DFT results

compound, symmetry, functional, excess enthalpy over a mechanical mixture of P42/mnm GaAs and P42/mnm GaSb [meV/atom]
orthorhombic Ga4SbAs3, Amm2, PBEsol, 20.10